Calculated properties

dizirconium carbide (space group R-3m)
functional: DFT-r2SCAN
permittivity at 633 nm (ε1): 0.10
permittivity at 633 nm (ε2): 12

Cs3Rb2NpO6 (space group C2/m)
functional: r2SCAN shifted to the HSE06 gap
refractive index at 589 nm (along a): 1.87
refractive index at 589 nm (along b): 1.87
refractive index at 589 nm (perpendicular to the ab plane): 1.90

Ti3Ru4Zn (space group R-3m)
functional: DFT-r2SCAN
states at the Fermi level per eV per atom of its element (Ti 3d): 0.48
states at the Fermi level per eV per atom of its element (Ru 4d): 0.52
states at the Fermi level per eV per atom of its element (Zn 3d): 0.041

Hf6In2N (space group P-3m1)
functional: DFT-r2SCAN
calculated band gap with spin-orbit coupling: 0.00 eV

Sc5Pd4Ge6 (space group Immm)
functional: DFT-r2SCAN
absorption of a small sphere in water (400 to 700 nm): 12 μm²/μm³
absorption of a small sphere in water (700 to 1350 nm): 4.4 μm²/μm³

Bi2CuNbO6 (space group P21/c)
functional: DFT-r2SCAN
mean Bader basin volume (Bi): 18.0 Å³
mean Bader basin volume (Cu): 13.7 Å³
mean Bader basin volume (Nb): 9.1 Å³
mean Bader basin volume (O): 13.4 Å³

BaZnMo2O8 (space group P-3m1)
functional: DFT-r2SCAN
bulk over shear modulus: 3.01
longitudinal sound speed: 4.65 km/s
transverse sound speed: 2.23 km/s
mean sound speed: 2.51 km/s
Debye temperature: 291 K
minimum lattice thermal conductivity: 0.77 W/(m K)

HgSnCl2 (space group R-3m)
functional: r2SCAN+rVV10
field gradient Vzz (Sn): 3.33 ×10²¹ V/m²
field gradient's asymmetry (Sn): 0.00
field gradient Vzz (Cl): -0.97 ×10²¹ V/m²
field gradient's asymmetry (Cl): 0.00
quadrupole coupling size (Cl): 1.92 MHz
highest NQR line (Cl): 0.962 MHz

Sr7H12Cl2 (space group P-6)
functional: DFT-r2SCAN
gap slope with pressure: 38.4 meV/GPa
calculated gap slope with log volume: -1.56 eV
calculated least direct gap slope with log volume: -0.93 eV
hydrostatic bulk modulus: 40.6 GPa

La3Cu2Al7 (space group R-3m)
functional: DFT-r2SCAN
formation energy: -0.5 eV per atom

Li2TlInS4 (space group I-4)
functional: r2SCAN shifted to the HSE06 gap
calculated onset above band gap: 0.03 eV
onset of direct absorption at 10 per μm: 3.15 eV
direct absorption at 589 nm: 0.00 per μm
efficiency of an ideal solar cell 0.5 μm thick by direct absorption: 10.5 %

Ca4PdSn8 (space group Pmm2)
functional: DFT-r2SCAN
states at the Fermi level: 0.50 per eV per atom